First-principles data

crystal; system; functional; remark; result
zincblende SiC; pair made of the H interstitial and a vacancy on the C sublattice, 3C polytype, charge 0, spin 1/2, about C2v symmetry, nucleus: Si with 4 C at 1.89 Å, 3.01 Å from the atom with the most spin, mean of 2 alike; DFT-HSE06; the isotropic part lacks core polarization; "²⁹Si isotropic hyperfine coupling constant -21.5 MHz; anisotropic part b of the silicon-29 hyperfine interaction (where A∥ = a + 2b) -2.19 MHz"
O-precovered Ru(0001) (0.25 ML, hcp sites, 2×2); "C atom (bonded to 2 H and 2 C; one of 2 alike) of intact adsorbed Ru(EtCp)2, adsorbed at a surface density of 0.99 × 10¹⁴ per cm²"; r2SCAN+rVV10; -; "distance from C to its nearest bonded H neighbour 1.09 angstrom; maximum C–H bond length 1.10 angstrom; shortest C-C bond distance 1.51 angstrom; d_max(C–C) 1.53 angstrom; vertical offset Δz from the highest non-H atom of the pre-adsorption surface 2.8 angstrom"